First-principles data

compound; symmetry; case; theory; remark; result
HfO2 (hafnium oxide); -; Hf PKA, monoclinic P2_1/c baddeleyite structure with a < b < c and β = 99°, CN = 7 (O), 192-atom cell, 0 K, knock-on direction [0.39 -0.19 -1], 57° off aiming at a bonded neighbour, line of flight 1.2 Å from the O atom 3.5 Å in front, one MD trajectory after a 42.8 eV recoil; r2SCAN molecular dynamics; may be off, as a trajectory didn't conserve energy well; distance between the recoiling atom and its original site 1040.06 fs into the recoil 0.18 Å
AlSb; F-43m; recoiling Al atom, bonded to 4 Sb, 144-atom cell at 0 K, kicked about 3° off [100], 53° from pointing at a bonded neighbour, on a line that passes 2.0 Å from the Sb atom 4.7 Å ahead, one trajectory after a recoil of 14.3 eV; r2SCAN molecular dynamics; -; "distance between the recoiling atom and its original site 406.83 fs into the recoil 4.97 Å; distance between the recoiling atom and its original site 608.71 fs into the recoil 6.24 Å; distance between the recoiling atom and its original site 912.68 fs into the recoil 5.50 Å"
MoS2 (molybdenum disulfide); -; S PKA, 2H stacking, 3 Mo nearest neighbours, 0 K, 150-atom cell with r2SCAN+rVV10 lattice parameters, initial velocity roughly 3° from [0001], at 47° to a bond, line of flight passing 0.2 Å from the S atom 3.1 Å ahead, individual trajectory for a 32.6 eV recoil; r2SCAN molecular dynamics; -; "distance between the recoiling atom and its original site 4.06 fs into the recoil 0.56 Å; distance between the recoiling atom and its original site 5.77 fs into the recoil 0.78 Å; distance between the recoiling atom and its original site 8.54 fs into the recoil 1.11 Å; distance between the recoiling atom and its original site 11.67 fs into the recoil 1.44 Å; distance between the recoiling atom and its original site 18.96 fs into the recoil 1.93 Å; distance between the recoiling atom and its original site 26.11 fs into the recoil 2.09 Å"
BN (boron nitride); -; B PKA, h-BN structure, bonded to 3 N, 192-atom cell, 0 K, r2SCAN+rVV10 lattice parameters, PKA direction [0.82 0.18 -1 0.92] in four-index notation, 69° off-bond, 0.7 Å impact parameter on the B atom 4.3 Å ahead, individual trajectory, recoil energy 35.7 eV; r2SCAN molecular dynamics; -; distance between the recoiling atom and its original site 256.26 fs into the recoil 5.40 Å
GaN (gallium nitride); P63mc; N PKA, wurtzite phase, primary knock-on atom with 4 Ga nearest neighbors, 192-atom simulation cell, T = 0 K, initial velocity ~3° from antiparallel to the vector to one of them, 68° from the vector to a nearest neighbor and 107° from the c-axis, aimed 1.4 Å wide of the N atom 4.3 Å ahead, one 17.2 eV recoil event; r2SCAN molecular dynamics; -; "distance between the recoiling atom and its original site 2.92 fs into the recoil 0.44 Å; distance between the recoiling atom and its original site 3.66 fs into the recoil 0.55 Å; distance between the recoiling atom and its original site 5.14 fs into the recoil 0.77 Å; distance between the recoiling atom and its original site 8.24 fs into the recoil 1.19 Å; distance between the recoiling atom and its original site 11.57 fs into the recoil 1.60 Å; distance between the recoiling atom and its original site 17.44 fs into the recoil 2.18 Å"
InP (indium phosphide); F-43m; In PKA, struck atom bonded to 4 P, 17.2 eV transferred, single event, 144 atoms per cell, 0 K, initial momentum along [-1 -0.72 0.65], 11° off the direction to a bonded atom, P lying 2.5 Å downrange at a lateral offset of 0.5 Å; r2SCAN molecular dynamics; -; "distance between the recoiling atom and its original site 7.21 fs into the recoil 0.38 Å; distance between the recoiling atom and its original site 11.57 fs into the recoil 0.61 Å; distance between the recoiling atom and its original site 16.29 fs into the recoil 0.83 Å; distance between the recoiling atom and its original site 23.48 fs into the recoil 1.10 Å; distance between the recoiling atom and its original site 33.38 fs into the recoil 1.38 Å; distance between the recoiling atom and its original site 50.12 fs into the recoil 1.80 Å"
InGaZnO4 (IGZO); -; O PKA, layered Ga/Zn-ordered structure (b < a < c), PKA bonded to 2 Ga and 2 Zn, 182-atom supercell, 0 K, recoil about 3° off a bond axis, directed away from that neighbour, 62° from aiming at any bonded neighbour, 102° from the c axis, passing 1.0 Å from the O atom 4.2 Å ahead, one trajectory after a 15.7 eV recoil; r2SCAN molecular dynamics; may be off, as a trajectory didn't conserve energy well; "distance between the recoiling atom and its original site 27.48 fs into the recoil 2.86 Å; distance between the recoiling atom and its original site 42.66 fs into the recoil 3.39 Å; distance between the recoiling atom and its original site 63.37 fs into the recoil 3.79 Å; distance between the recoiling atom and its original site 94.01 fs into the recoil 4.15 Å; distance between the recoiling atom and its original site 142 fs into the recoil 3.83 Å; distance between the recoiling atom and its original site 208.6 fs into the recoil 3.66 Å"